Within MS-B86bl, LiAg3TiS4 (P-43m, No. 215) is found to have a formation energy from the elements of -0.65 eV per atom.
CaNbOsGa (F-43m, No. 216) was studied in r²SCAN, where its formation energy from the elements equals -0.10 eV per atom.
Within vdW-DF-cx, Ta3PtB4 (Pmmm) (remark: doubtful: it includes the strain energy of another functional's geometry) is found to have a formation energy from the elements of -0.72 eV per atom.
YRu2GeAs (I4mm) was studied in RPA@r²SCAN, where its formation energy from the elements equals -0.76 eV per atom.
Hf4RuAl (I422, No. 97) was studied in PET-OMat-S (machine-learned potential), where its formation energy from the elements equals -0.30 eV per atom.
Within TM, Zr3N (P6_322, No. 182) is found to have a formation energy from the elements of -1.01 eV per atom.
La2AgIn3 (P3m1, No. 156) was studied in GGA-PBEsol, where its formation energy from the elements equals -0.53 eV per atom.
Cu2ZnI4 (I-42m) was studied in r²SCAN+D3(BJ)-ATM, where its formation energy from the elements equals -0.60 eV per atom.